Computed values

| Crystal | Space group | Case | Functional | Remark | Result |
|---|---|---|---|---|---|
| Ag5MgZn4 | P4/mmm, no. 123 | - | r²SCAN | - | density 8.57 g/cm^3; energy above the lowest-energy combination of other phases 16 meV/atom; cohesive energy 2.26 eV per atom; D(E_F) 0.23 per eV per atom |
| AlNV2 | P63/mmc, no. 194 | - | GGA-PBEsol | - | formation energy -0.90 eV per atom |
| AgGaMgTe3 (112) surface | Cm, no. 8 | - | r²SCAN | - | surface energy σ 0.31 J/m^2 |
| Bi2O7Te2 | C2/m, no. 12 | - | HSE | - | calculated minimum vertical gap between the valence and conduction bands 4.15 eV; calculated band gap with SOC 3.43 eV; density 6.73 g/cm^3; energy above the lowest-energy combination of other phases 34 meV/atom |
| Ba2F10Mg3 (100) surface | C2/m, no. 12 | - | r²SCAN | - | ionisation energy 8.06 eV |
| Ag2SeSiTe2 (110) surface | Cmc21, no. 36 | - | r2SCAN+rVV10 | - | surface energy σ 0.32 J/m^2 |
| Ga4HgSb4Te | R3m, no. 160 | - | HSEsol | - | formation energy -0.23 eV per atom |
| HfB (hafnium monoboride) | Cmcm, no. 63 | spin-orbit: if heavy | Eliashberg theory (on r2SCAN's linear response, with PBEsol's spin-orbit correction) | - | isotropic Eliashberg T_c (r2SCAN, SOC-corrected where applicable) 0.2 K; superconducting transition temperature from anisotropic Eliashberg theory in r2SCAN, including any correction for spin-orbit coupling 0.2 K; electron-phonon coupling strength 0.36; ω_log 25.4 meV; γ (r2SCAN, with SOC correction if any) 2.48 mJ/(mol K²); intrinsic London penetration depth from r²SCAN, with any correction for spin-orbit coupling 45 nm |
| LaTe4Tl (001) surface | P4/nbm, no. 125 | - | r2SCAN+rVV10 | - | ionisation energy 3.93 eV |
| KVO2(SeO4)·H2O | P21/c, no. 14 | temperature: 300 | HSE | - | lattice thermal cond. κ_latt ∥ c (T = 300 K, HSE06, Boltzmann eq.) 1.43 W m⁻¹ K⁻¹ |
| AlNiO8W2 | P1, no. 1 | - | Boltzmann equation in r2SCAN+U | - | κ_C/(κ_P + κ_C) at T = 300 K (r2SCAN+U phonon BTE) 5.14 %; mean fractional phonon linewidth ⟨Γ/ω⟩ at T = 300 K from r²SCAN+U 1.4 % |
| CaO8Te3 | P42/m, no. 84 | - | r2SCAN+rVV10 | - | calculated energy gap 3.05 eV |
| Ca2VN3 | C2/c | (010) surface | r2SCAN+rVV10 | - | ionisation energy 2.75 eV |
| 2H-niobium diselenide | - | - | r²SCAN | - | spectral width of the hyperbolic region 0.09 eV; metric chroma (C*) 10; CIELAB lightness 64; color coordinate a* 0.00; b* -10; smallest eigenvalue of the plasma frequency tensor 1.07 eV |
| Dy3InMg (100) surface | Cmcm, no. 63 | - | r²SCAN | - | surface energy σ 1.02 J/m^2 |
| Ag4O5Te | C2/c, no. 15 | - | r2SCAN+rVV10 | - | density 7.93 g/cm^3; energy above the lowest-energy combination of other phases -4 meV/atom; cohesive energy 3.52 eV per atom |
| La5Ni6 | Cmmm, no. 65 | - | r²SCAN | - | intraband plasma energy at the r2SCAN level 3.23 eV; electrical resistivity of a square nanowire 8 nm wide at 300 K (r2SCAN) 73.3 micro-ohm cm; phonon contribution to the electrical resistivity at 77 K (Ziman formula) 18.10 micro-ohm cm; Drude relaxation time at 300 K (r2SCAN) 5.6 fs; temperature coefficient of the phonon-limited resistivity at 300 K in r2SCAN 0.342 % per K; r2SCAN electrical resistivity anisotropy ratio (max/min) 3.10 |
| CaAs2P | P-1 | temperature: 300, mass of: P, mass: 74.9 | Boltzmann equation in r2SCAN+rVV10, with P's mass set to 74.9 | without scattering by electrons | directionally averaged κ_L at 300 K from the r2SCAN phonon BTE with one element's mass altered 3.33 W m⁻¹ K⁻¹; phonon thermal conductivity κ_ph in the highest-κ direction at 300 K, from the Boltzmann equation with r2SCAN and a modified mass for one element 4.44 W m⁻¹ K⁻¹; lowest directional κ_L at 300 K (r2SCAN, phonon BTE, mass of one element altered) 2.46 W m⁻¹ K⁻¹; κ_L,max/κ_L,min at 300 K (r²SCAN, BTE, mass of one element modified) 1.81; mean phonon thermal conductivity of the isotopically pure crystal at 300 K from the Boltzmann transport equation in r2SCAN, with the mass of one element altered 3.34 W m⁻¹ K⁻¹; lattice thermal conductivity along the a axis at 300 K from the Boltzmann transport equation in r2SCAN with the atomic mass of one element changed 2.63 W m⁻¹ K⁻¹ |
| Mg2SeTe | R3m, no. 160 | temperature: 300, mass of: Mg, mass: 112.4 | Boltzmann equation in r2SCAN+rVV10, with Mg's mass set to 112.4 | - | share of κ_lat due to interband phonon tunnelling at 300 K (r2SCAN, Boltzmann equation, mass substitution on one element) 1.00 %; relative weight of four-phonon processes in the scattering of heat-conducting phonons at 300 K after changing the mass of one atomic species (r2SCAN Boltzmann transport) 14.0 %; Λ_50 at 300 K (phonon BTE, r2SCAN, mass of one element changed) 79.2 nm; lattice thermal conductivity along the a axis at 300 K from the Boltzmann transport equation in r2SCAN with the atomic mass of one element changed 7.54 W m⁻¹ K⁻¹; r2SCAN lattice thermal conductivity κ_lat in the b direction at 300 K from the Boltzmann transport equation with one element's mass altered 7.54 W m⁻¹ K⁻¹; c-axis lattice thermal conductivity at 300 K from the Boltzmann transport equation in r2SCAN with the atomic mass of one element altered 6.73 W m⁻¹ K⁻¹ |
| Ge8SeTe7 | R3m, no. 160 | - | r2SCAN+rVV10 | - | largest eigenvalue of κ_lat (r2SCAN, phonon BTE, T = 300 K) 2.78 W m⁻¹ K⁻¹ |
| Ag2GeO3 (silver metagermanate) | Cmc21, no. 36 | - | r²SCAN | - | density 6.36 g/cm^3; energy above the lowest-energy combination of other phases 55 meV/atom; cohesive energy 3.96 eV per atom |
| BRe2W | Cmcm, no. 63 | - | r²SCAN | - | formation energy -0.25 eV per atom |
| Nb3P | Pm-3n, no. 223 | - | r²SCAN | - | modulus of elasticity in shear 98 GPa; E 251 GPa |
| Gd6O12Te (21-31) surface | R-3, no. 148 | - | r²SCAN | - | surface energy σ 1.08 J/m^2 |